Calculated properties

AuBSe2 in #156
functional: WC
mean density of states in a window of roughly ±0.2 eV centred on E_F: 0.256 states/eV per atom

CuBiN2 in #122
functional: DFT-LDA
mean density of states in a window of roughly ±0.2 eV centred on E_F: 0.445 states/eV per atom

TiMo in #221
functional: r2SCAN meta-GGA
mean density of states in a window of roughly ±0.2 eV centred on E_F: 1.718 states/eV per atom
mean magnitude of the group velocity on the Fermi surface: 4.267 10⁵ m/s
E − E(Cmmm): 65.13 meV/atom

Ti3Co3Ge2Si in P-6, +4.5% shear strain between [11-20] and [1-100]
functional: GGA-PBEsol
mean density of states in a window of roughly ±0.2 eV centred on E_F: 0.775 states/eV per atom
E_strain: 7.456 meV/atom
shear stress τ: 4.076 GPa

RuIr in P-6m2, +1% biaxial strain in the (10-10) plane
functional: WC
mean density of states in a window of roughly ±0.2 eV centred on E_F: 0.898 states/eV per atom
mean magnitude of the group velocity on the Fermi surface: 5.486 10⁵ m/s

Ta3W3N4 in #99, ε = +1% along [110], all other strain components zero
functional: GGA-PBEsol
mean density of states in a window of roughly ±0.2 eV centred on E_F: 0.303 states/eV per atom
E_strain: 2.557 meV/atom
uniaxial stress (tension positive): 7.156 GPa

L11 CuPt in #166
functional: LAK
mean density of states in a window of roughly ±0.2 eV centred on E_F: 0.394 states/eV per atom
mean magnitude of the group velocity on the Fermi surface: 7.956 10⁵ m/s

B2 nickel monoaluminide in #221, P = 4 GPa
functional: r2SCAN meta-GGA
mean density of states in a window of roughly ±0.2 eV centred on E_F: 0.388 states/eV per atom
mean magnitude of the group velocity on the Fermi surface: 7.718 10⁵ m/s
melting temperature T_m: 2247 K
measured: NiAl (B2, Pm-3m) at ambient pressure: melting point 1682 °C, or 1955 K (DTA)

Sc4ZnPb in P-6m2
functional: GGA-PBE
mean density of states in a window of roughly ±0.2 eV centred on E_F: 1.386 states/eV per atom

InGa2P2Sb in #156
functional: GGA-PBE
mean density of states in a window of roughly ±0.2 eV centred on E_F: 0.146 states/eV per atom

Tl2CrMnCl6 in P4/mmm
functional: SCAN
mean density of states in a window of roughly ±0.2 eV centred on E_F: 0.088 states/eV per atom
spin polarization near the Fermi level: 100 %
maximum atom-resolved spin moment: 4.538 Bohr magnetons

MnFePt6 in P4/mmm, +1.5% uniaxial strain along [110]
functional: r2SCAN+rVV10
mean density of states in a window of roughly ±0.2 eV centred on E_F: 0.635 states/eV per atom
spin polarization near the Fermi level: 6.43 %
maximum atom-resolved spin moment: 4.090 Bohr magnetons

Zr2Sn2SSe7, sheet
functional: PBE+SOC
mean density of states in a window of roughly ±0.2 eV centred on E_F: 0.186 states/eV per atom

SrMnIn2 in #139
functional: GGA-PBE
remark: not the ground state
mean density of states in a window of roughly ±0.2 eV centred on E_F: 0.770 states/eV per atom
spin polarization near the Fermi level: -14.70 %
maximum atom-resolved spin moment: 3.789 Bohr magnetons

Sn2NCl in #115
functional: r2SCAN meta-GGA
mean density of states in a window of roughly ±0.2 eV centred on E_F: 0.244 states/eV per atom
mean magnitude of the group velocity on the Fermi surface: 4.188 10⁵ m/s

TaWCu6 in #123
functional: TPSS
mean density of states in a window of roughly ±0.2 eV centred on E_F: 0.566 states/eV per atom

TiPtSi4 in #38
functional: GGA-PBEsol
mean density of states in a window of roughly ±0.2 eV centred on E_F: 0.513 states/eV per atom

Mn4InAlC2 in #187, lattice parameters set to Ti4InAlC2 values
functional: GGA-PBEsol
mean density of states in a window of roughly ±0.2 eV centred on E_F: 0.475 states/eV per atom
spin polarization near the Fermi level: -26.01 %
maximum atom-resolved spin moment: 2.572 Bohr magnetons

TiTaCoAl3 in #38, ε_biax = +2.25% in the (010) plane, all other strains zero
functional: r2SCAN meta-GGA
mean density of states in a window of roughly ±0.2 eV centred on E_F: 0.431 states/eV per atom
E_strain: 14.07 meV/atom
mean in-plane stress σ_∥ (positive = tensile): 6.711 GPa

AuSbSSe in #38, P = 2 GPa
functional: GGA-PBE
mean density of states in a window of roughly ±0.2 eV centred on E_F: 0.234 states/eV per atom
mean magnitude of the group velocity on the Fermi surface: 8.116 10⁵ m/s

Hf4CN2 in I4/mmm
functional: GGA-PBE
mean density of states in a window of roughly ±0.2 eV centred on E_F: 0.463 states/eV per atom

antiperovskite Mn3PdN in Pm-3m
functional: GGA-PBE
remark: not the ground state
mean density of states in a window of roughly ±0.2 eV centred on E_F: 0.737 states/eV per atom
spin polarization near the Fermi level: 14.41 %
maximum atom-resolved spin moment: 2.523 Bohr magnetons

CdCuGeSiO6 in #146
functional: r2SCAN+rVV10
mean density of states in a window of roughly ±0.2 eV centred on E_F: 0.315 states/eV per atom
spin polarization near the Fermi level: -100 %
maximum atom-resolved spin moment: 0.640 Bohr magnetons

Ba2PbSnO6 in #123, under biaxial strain of -1.5% in the (001) plane
functional: GGA-PBE
remark: doubtful
mean density of states in a window of roughly ±0.2 eV centred on E_F: 0.068 states/eV per atom

NbMo2 in #164, sheared by +3% between the [1-100] and [0001] axes
functional: GGA-PBE
mean density of states in a window of roughly ±0.2 eV centred on E_F: 0.559 states/eV per atom
E_strain: 5.168 meV/atom
shear stress τ: 3.380 GPa

BiRuLa2O6 in R3, at 10 GPa
functional: GGA-PBE
mean density of states in a window of roughly ±0.2 eV centred on E_F: 0.348 states/eV per atom
spin polarization near the Fermi level: -96.68 %
maximum atom-resolved spin moment: 0.758 Bohr magnetons

IrNi3Ge2Si2 in #6
functional: RPBE
mean density of states in a window of roughly ±0.2 eV centred on E_F: 0.282 states/eV per atom

Pt3PdGeSi3 in #6, +2% uniaxial strain parallel to [100]
functional: DFT-LDA
mean density of states in a window of roughly ±0.2 eV centred on E_F: 0.238 states/eV per atom
E_strain: 2.716 meV/atom
uniaxial stress (tension positive): 3.145 GPa

MnCoPtNi5 in #47, ε_biax = -1.5% in the (001) plane, all other strains zero
functional: GGA-PBE
mean density of states in a window of roughly ±0.2 eV centred on E_F: 1.260 states/eV per atom
spin polarization near the Fermi level: -41.57 %
maximum atom-resolved spin moment: 3.241 Bohr magnetons
E_strain: 7.514 meV/atom
mean in-plane stress σ_∥ (positive = tensile): -6.988 GPa

AuCuV2Te4 in P-6m2
functional: AM05
mean density of states in a window of roughly ±0.2 eV centred on E_F: 0.937 states/eV per atom
spin polarization near the Fermi level: 91.83 %
maximum atom-resolved spin moment: 2.042 Bohr magnetons

aluminium (Al)
functional: GGA-PBEsol
mean density of states in a window of roughly ±0.2 eV centred on E_F: 0.409 states/eV per atom
mean magnitude of the group velocity on the Fermi surface: 14.47 10⁵ m/s

ZrTiNbN3 in #156, sheared by +3.6% between the [11-20] and [0001] axes
functional: rev-vdW-DF2
mean density of states in a window of roughly ±0.2 eV centred on E_F: 0.397 states/eV per atom